Simulation summary

Task: estimate the DFT (r2SCAN) result for Ti<sub>2</sub>MoGe in P4/mmm.
Answer: absorption cross section per unit volume of a small sphere in water from 400 to 700 nm 9.9 μm²/μm³ and absorption cross section per unit volume of a small sphere in water from 700 to 1350 nm 3.3 μm²/μm³

Task: estimate the r²SCAN+rVV10 result for ordered Ta<sub>0.5</sub>Nb<sub>0.5</sub>Se<sub>2</sub> in C2/m.
Answer: absorption cross section per unit volume of a small sphere in water from 400 to 700 nm 21 μm²/μm³ and absorption cross section per unit volume of a small sphere in water from 700 to 1350 nm 6.4 μm²/μm³

Q: What does DFT (r2SCAN) give for ZnIn<sub>4</sub> in I4/mmm?
A: The absorption cross section per unit volume of a small sphere in water from 400 to 700 nm is 2.9 μm²/μm³ and the absorption cross section per unit volume of a small sphere in water from 700 to 1350 nm is 0.79 μm²/μm³.

Task: estimate the DFT (r2SCAN) result for Ca<sub>2</sub>Au<sub>3</sub>Sn in Fmmm.
Answer: absorption cross section per unit volume of a small sphere in water from 400 to 700 nm 28 μm²/μm³ and absorption cross section per unit volume of a small sphere in water from 700 to 1350 nm 6.1 μm²/μm³

Task: estimate the DFT (r2SCAN) result for PdAgAu in C2.
Answer: absorption cross section per unit volume of a small sphere in water from 400 to 700 nm 21 μm²/μm³ and absorption cross section per unit volume of a small sphere in water from 700 to 1350 nm 5.8 μm²/μm³

Task: estimate the DFT (r2SCAN) result for Mg<sub>4</sub>Pt<sub>5</sub>Ga in P4/mmm.
Answer: absorption cross section per unit volume of a small sphere in water from 400 to 700 nm 19 μm²/μm³ and absorption cross section per unit volume of a small sphere in water from 700 to 1350 nm 5.2 μm²/μm³

Q: What does DFT (r2SCAN) give for Mg<sub>2</sub>Ni<sub>3</sub>Cu in R-3m?
A: The absorption cross section per unit volume of a small sphere in water from 400 to 700 nm is 22 μm²/μm³ and the absorption cross section per unit volume of a small sphere in water from 700 to 1350 nm is 4.7 μm²/μm³.

Q: What does DFT (r2SCAN) give for NbFeRuZn in I-4m2?
A: The absorption cross section per unit volume of a small sphere in water from 400 to 700 nm is 9.7 μm²/μm³ and the absorption cross section per unit volume of a small sphere in water from 700 to 1350 nm is 4.1 μm²/μm³.